Computed values

## isolated system of one neutral boron atom and one neutral yttrium atom, lowest potential curve found, separated-atom asymptote set to zero
scalar-relativistic r2SCAN results
remark: not checked against measurements
interaction potential at an internuclear distance of 0.9 Å: 61.81 eV
interaction potential at an internuclear distance of 1 Å: 37.45 eV
interaction potential at an internuclear distance of 1.1 Å: 22.62 eV
interaction potential at an internuclear distance of 1.2 Å: 13.70 eV
interaction potential at an internuclear distance of 1.3 Å: 8.250 eV
interaction potential at an internuclear distance of 1.4 Å: 4.741 eV

## isolated system of one neutral copper atom and one neutral hafnium atom, lowest potential curve found, separated-atom asymptote set to zero
scalar-relativistic r2SCAN results
remark: not checked against measurements; lacks spin-orbit coupling, which matters here
interaction potential at an internuclear distance of 1.6 Å: 6.680 eV
interaction potential at an internuclear distance of 1.8 Å: 1.516 eV
interaction potential at an internuclear distance of 2 Å: -0.782 eV
interaction potential at an internuclear distance of 2.2 Å: -1.763 eV

## an isolated pair of neutral Cu and Pt atoms, lowest electronic state found, relative to the separate atoms
scalar-relativistic ωB97M-V results
remark: not checked against measurements; lacks spin-orbit coupling, which matters here
interaction potential at an internuclear distance of 1 Å: 163.4 eV
interaction potential at an internuclear distance of 1.1 Å: 101.2 eV
interaction potential at an internuclear distance of 1.2 Å: 63.04 eV
interaction potential at an internuclear distance of 1.3 Å: 39.22 eV
interaction potential at an internuclear distance of 1.4 Å: 23.98 eV
interaction potential at an internuclear distance of 1.5 Å: 14.11 eV

## isolated system of one neutral silicon atom and one neutral copper atom, lowest potential curve found, separated-atom asymptote set to zero
scalar-relativistic r2SCAN results
remark: not checked against measurements
interaction potential at an internuclear distance of 1.8 Å: -1.518 eV
interaction potential at an internuclear distance of 2 Å: -2.469 eV

## isolated system of one neutral calcium atom and one neutral silver atom, lowest potential curve found, separated-atom asymptote set to zero
scalar-relativistic r2SCAN results
remark: not checked against measurements
interaction potential at an internuclear distance of 2 Å: 0.895 eV
interaction potential at an internuclear distance of 2.2 Å: -0.496 eV
interaction potential at an internuclear distance of 2.4 Å: -1.172 eV

## isolated system of one neutral bromine atom and one neutral hafnium atom, lowest potential curve found, separated-atom asymptote set to zero
scalar-relativistic MP2 results
remark: not checked against measurements; lacks spin-orbit coupling, which matters here; less sure, as one determinant describes the pair poorly
interaction potential at an internuclear distance of 2 Å: -1.939 eV
interaction potential at an internuclear distance of 2.2 Å: -3.782 eV

## isolated system of one neutral gallium atom and one neutral bromine atom, lowest potential curve found, separated-atom asymptote set to zero
scalar-relativistic LDA results
remark: not checked against measurements
interaction potential at an internuclear distance of 1.2 Å: 45.22 eV
interaction potential at an internuclear distance of 1.3 Å: 27.99 eV
interaction potential at an internuclear distance of 1.4 Å: 16.52 eV
interaction potential at an internuclear distance of 1.5 Å: 8.858 eV
interaction potential at an internuclear distance of 1.6 Å: 3.748 eV
interaction potential at an internuclear distance of 1.8 Å: -1.848 eV

## an isolated pair of neutral Ar and Tc atoms, lowest electronic state found, relative to the separate atoms
scalar-relativistic LDA results
remark: not checked against measurements
interaction potential at an internuclear distance of 0.6 Å: 803.0 eV
interaction potential at an internuclear distance of 0.7 Å: 489.1 eV
interaction potential at an internuclear distance of 0.8 Å: 301.0 eV
interaction potential at an internuclear distance of 0.9 Å: 183.3 eV
interaction potential at an internuclear distance of 1 Å: 114.8 eV
interaction potential at an internuclear distance of 1.1 Å: 73.73 eV

## isolated system of one neutral vanadium atom and one neutral technetium atom, lowest potential curve found, separated-atom asymptote set to zero
scalar-relativistic r2SCAN results
remark: not checked against measurements; r2SCAN's free V atom has a configuration that isn't the lowest in CCSD(T); r2SCAN's free Tc atom has a configuration that isn't the lowest in CCSD(T)
interaction potential at an internuclear distance of 0.9 Å: 163.8 eV
interaction potential at an internuclear distance of 1 Å: 93.48 eV
interaction potential at an internuclear distance of 1.1 Å: 52.52 eV
interaction potential at an internuclear distance of 1.2 Å: 27.93 eV
interaction potential at an internuclear distance of 1.3 Å: 13.14 eV
interaction potential at an internuclear distance of 1.4 Å: 4.516 eV

## isolated system of one neutral aluminum atom and one neutral sulfur atom, lowest potential curve found, separated-atom asymptote set to zero
scalar-relativistic CCSD(T) results
remark: not checked against measurements
interaction potential at an internuclear distance of 1.5 Å: 3.077 eV
interaction potential at an internuclear distance of 1.6 Å: -0.080 eV
interaction potential at an internuclear distance of 1.8 Å: -3.197 eV

## isolated system of one neutral sulfur atom and one neutral manganese atom, lowest potential curve found, separated-atom asymptote set to zero
scalar-relativistic CCSD(T) results
remark: not checked against measurements
interaction potential at an internuclear distance of 1.1 Å: 39.65 eV
interaction potential at an internuclear distance of 1.2 Å: 25.10 eV
interaction potential at an internuclear distance of 1.3 Å: 15.51 eV
interaction potential at an internuclear distance of 1.4 Å: 8.951 eV
interaction potential at an internuclear distance of 1.5 Å: 4.497 eV
interaction potential at an internuclear distance of 1.6 Å: 1.483 eV

## isolated system of one neutral neon atom and one neutral bismuth atom, lowest potential curve found, separated-atom asymptote set to zero
scalar-relativistic CCSD(T) results
remark: not checked against measurements; lacks spin-orbit coupling, which matters here
interaction potential at an internuclear distance of 0.9 Å: 174.4 eV
interaction potential at an internuclear distance of 1 Å: 112.3 eV
interaction potential at an internuclear distance of 1.1 Å: 71.82 eV
interaction potential at an internuclear distance of 1.2 Å: 46.20 eV
interaction potential at an internuclear distance of 1.3 Å: 30.09 eV
interaction potential at an internuclear distance of 1.4 Å: 19.92 eV